Simulation summary

Within r²SCAN+rVV10, CO adsorbed on bare Nb(110) (coverage 0.81 per nm², intact) is found to have a shortest interfacial O-Nb bond, adsorbate O to substrate Nb of 2.27 Å, a shortest interfacial C-Nb bond, adsorbate C to substrate Nb of 2.03 Å and a largest adsorption-induced change in C-O bond length of 0.214 Å.